Simulation summary

Task: estimate the HSE06 (relaxed in HSE06) result for one absorbed water molecule (undissociated or split into a hydroxyl pair) in amorphous InGaZnO4 at a reduced mass density of 4.75 g/cm³ (at a site beside a void where it rests at charge 0 as two hydroxyls, with O bonded to Ga at 1.84 Å, In at 2.45 Å, and O bonded to Zn at 1.92 Å, In at 2.25 Å, Fermi level at the conduction band minimum, against water vapour) (remark: a learned potential made the glass; not checked against measurements, and a related check on crystals missed; without dispersion; one site in one model).
Answer: E_f (q = 0) -1.39 eV

Q: What does PBEsol on r2SCAN+rVV10 geometries give for an unsupported r-HfO2(111) film (R3, 5 cation layers) (indexed on a 5.1 × 5.1 × 5.1 Å cell, with 1 × (OH⁻ added on the positive face and H⁺ added on the negative face) per 44 Å² cell, faces named by its polarization as cut) (remark: not checked against measurements; the film left that phase as it relaxed, and what it became depends on the search)?
A: The surface excess energy per unit area relative to the parent crystal and gaseous H2O at 0 K, averaged over both sides is 0.547 J/m² and the energy with respect to the bulk monoclinic (P21/c) phase and isolated H2O at 0 K is 343.0 meV per cation.

Q: What does transition-state theory on r2SCAN+rVV10 give for the reaction Ru(CO)3(tmm·H)* + H2 → RuH(CO)3* + tmm·H2 on amorphous SiO2 with 4.1 OH per nm², carrying the product of O-H* + Ru(tmm)(CO)3 → O-Ru(CO)3(tmm·H)* (1.45 nm² cell, gas at 10 Pa) (remark: not checked against measurements; one patch of a glass that a learned potential made; the slab has a lower form)?
A: The common logarithm of the net per-site reaction rate in s⁻¹ at 150 °C, competition from other reactions ignored is -9.9, the common logarithm of the net per-site reaction rate in s⁻¹ at 250 °C, competition from other reactions ignored is -7.4, the common logarithm of the net per-site reaction rate in s⁻¹ at 350 °C, competition from other reactions ignored is -5.6 and the common logarithm of the net per-site reaction rate in s⁻¹ at 450 °C, competition from other reactions ignored is -4.3.

Task: estimate the optB88-vdW//rev-vdW-DF2 result for the reaction CH3C(CH)OH* + O* → CH3C(C)OH* + OH* on Ru(0001) (remark: not checked against measurements).
Answer: reaction energy for separately adsorbed reactants and products 0.25 eV

Task: estimate the HSE06-D3(BJ)//r2SCAN+rVV10 result for the reaction C(CH3)3* → H* + CH2C(CH3)2(g) (β-hydride elimination; the group's β H atom goes to the Si atom that bore the alkyl) at the two atoms of one dimer (Si-C(CH3)3 and Si-H) on otherwise H-covered Si(001)-2×1 (2.36 nm² cell) (remark: not checked against measurements).
Answer: overall reaction energy, products separated 1.49 eV

Task: estimate the r2SCAN ΔSCF on r2SCAN+rVV10 geometries result for a C atom (in C9H17N2Zr; bonded to H, 2 C and Zr; one of 5 alike) of the adsorbed product of the step O-H* + ZrCp(NMe2)3 → O-Zr(C5H5)(NMe2)2* + HNMe2 on hydroxylated α-Al2O3(0001) (15.3 bridging OH/nm²) (adsorbed at a surface density of 0.73 × 10¹⁴ per cm²) (remark: its lab check passed, but had no case like this; the product may have lower forms).
Answer: carbon 1s ionisation energy referred to the adsorbate-free surface's vacuum level after calibration against a single measured line 288.25 eV

Q: What does rev-vdW-DF2 give for the reaction CCHCHCHCHC* → CCHCHCHCC* + H* on Ir(111) precovered with 5.8 O per nm² (1.03 nm² cell) (remark: this method missed its lab check on clean surfaces' barriers; the barrier may be too high, as the path starts above the reactants' lowest state)?
A: The E_TS − E_IS, with the adsorbed reactant as initial state is 1.75 eV, the reverse activation energy relative to the separately adsorbed products is 1.35 eV and the coverage-induced shift of the transition-state energy from its clean-surface value, both relative to the gas phase is 1.31 eV.

Q: What does ωB97M-V//ωB97X-D3(BJ) give for the reaction GeOF2(g) + e⁻ → GeF2⁻(g) + O(g) (remark: not checked against measurements)?
A: The 0 K thermochemical threshold energy is 2.02 eV.